Within EV93, the (10-10) surface of Sc2CoAl3 (space group P63/mmc) (13.6 Å film) is found to have a work function of 3.23 eV.
The point defect Bi_Mn in τ-MnAl (space group P4/mmm, tetragonal) (site fraction 1/16) was studied in r²SCAN+rVV10, where its density of states within about 0.4 eV of the Fermi level equals 0.517 states/eV per atom, its spin polarisation near the Fermi level equals -29.89 %, its net spin moment of the cell equals 41.7 μB and its largest spin moment on one atom equals 3.246 μB.